Simulation summary

According to r2SCAN+rVV10, triclinic I$_5$Te$_8$Y$_7$ in #1 has a bulk modulus K of 26 GPa.
According to r2SCAN+rVV10, tetragonal As$_4$B$_3$Ga in #121 has a total magnetic moment per atom of 0.00 Bohr magnetons per atom.
According to r2SCAN+rVV10, trigonal ordered CdTe$_{0.5}$S$_{0.5}$ in #156 has a formation energy from the elements of -0.60 eV/atom.
At the r2SCAN meta-GGA level, monoclinic N$_8$Sc$_4$WY$_2$ in #8 shows a calculated density of 5.63 g/cc and an atomization energy per atom of 6.42 eV/atom.
According to r2SCAN+U, GaMoO3 in C2/c has a V/N of 13.0 Å³ per atom.
According to r2SCAN meta-GGA, rhombohedral O$_2$Si in #148 (remark: with most of the surface rearranged) has a surface energy weighted by Wulff facet area fractions of 0.95 J/m2, an area fraction of the dominant facet family in the Wulff shape of 56 %, a degree of flatness of the equilibrium particle shape of 1, an elongation of the Wulff polyhedron of 1.22, a sphericity of the equilibrium crystal shape of 0.90 and a formation energy of a 5-nanometer particle of -2.872 eV/atom. When O2Si (phase not stated) is measured, the mean surface energy is 0.287 J/m².
According to r2SCAN meta-GGA, the (11$\bar{2}$0) face of trigonal Al$_3$Cu$_2$Ni in #164 (treated as non-magnetic) has a surface energy γ of 1.27 J/m2.
At the r2SCAN+rVV10 level, tetragonal CdN$_6$Sn$_3$Zn$_2$ in #82 shows a total magnetic moment per atom of 0.00 Bohr magnetons per atom.